UCuAs2 (P4/nmm), Ni substituting for Cu, 1 in 8
functional: DFT-PBEsol
substitutional energy: -0.67 eV

BaAu2GaGe (Cmme, No. 67), Sn at the Ga position, substituted fraction x = 1/6
functional: DFT-PBEsol
substitutional energy: -0.05 eV

ordered Sn0.125Ge0.625Si0.25 (P3m1, No. 156), As at the Si position (site 4 of 4), substituted fraction x = 1/12
functional: vdW-DF3-opt2
remark: doubtful: it includes the strain energy of another functional's geometry
substitutional energy: 0.42 eV

VW2 (I4/mmm), Ti substituting for V, 1 in 9
functional: DFT-r2SCAN
substitutional energy: 0.33 eV

MgLa2Zn4In3 (C222), Au substituting for In (4-fold site), 1 in 9
functional: MS0
remark: doubtful: it includes the strain energy of another functional's geometry
substitutional energy: -0.16 eV

CuAuSn (I4/mmm, No. 139), Li at the Cu position, substituted fraction x = 1/10
functional: DFT-PBEsol
substitutional energy: -0.96 eV

CaAl2O4 (P21/m, No. 11), Na at the Ca position, substituted fraction x = 1/4
functional: DFT-PBEsol
substitutional energy: 4.86 eV

TaNb2MoCo8 (P-4m2, No. 115), vanadium at the Nb position, substituted fraction x = 1/4
functional: DFT-PBEsol
substitutional energy: 0.34 eV

MnAl12 (Im-3, No. 204), Zn at the Mn position, substituted fraction x = 1/4
functional: DFT-PBEsol
substitutional energy: 2.42 eV

Sc3RuAl2 (P4/mmm), Ni substituting for Ru, 1 in 4
functional: SOGGA
remark: doubtful
substitutional energy: 0.40 eV

Pd4Ag3Cu (C2/m, No. 12), Ni at the Pd position, substituted fraction x = 1/16
functional: DFT-PBEsol
substitutional energy: 0.64 eV

fluorite-type CoSi2 (Fm-3m), Ti substituting for Si, 1 in 16
functional: PET-OMAD-S (machine-learned potential)
substitutional energy: 0.04 eV